{"formula": "hydroxylated α-cristobalite SiO2(101) with 4.9 single silanols per nm²", "case": "reaction O-SiMe2(NMe2)* + H2O2 → O-SiMe2(OOH)* + HNMe2 (co-reactant's ligand exchange; following O-H* + SiMe2(NMe2)2 → O-SiMe2(NMe2)* + HNMe2; the grafted Si is bonded to one O of the surface), surface supercell of 1.63 nm²", "xc": "transition-state theory on ωB97M-V//r2SCAN+rVV10", "remark": "r2SCAN+rVV10 missed its lab check on barriers; a higher saddle may lie on the way; a lower path may exist", "base-10 logarithm of the rate constant (s⁻¹) at 100 °C, with the adsorbed state as the initial state": 1.0, "base-10 logarithm of the rate constant (s⁻¹) at 200 °C, with the adsorbed state as the initial state": 3.4, "base-10 logarithm of the rate constant (s⁻¹) at 300 °C, with the adsorbed state as the initial state": 5.0, "base-10 logarithm of the rate constant (s⁻¹) at 400 °C, with the adsorbed state as the initial state": 6.1}
{"formula": "Mo6SbS8", "sg": "R-3", "case": "r2SCAN structure", "xc": "HSE06 + Boltzmann transport with a constant mean free path", "remark": "the same calculation in r2SCAN missed its lab check; a component's sign depends on the scattering that is assumed; so anisotropic that a polycrystal's value can lie far from the mean", "295 K ordinary Hall coeff. (low field, B along a, − for electrons, + for holes) [×10⁻¹⁰ m³/C]": 6.08, "low-field ordinary Hall coeff. (295 K, B ∥ c, n-type negative) [×10⁻¹⁰ m³/C]": 5.28, "orientationally averaged weak-field ordinary Hall coefficient at 295 K [×10⁻¹⁰ m³/C]": 5.81}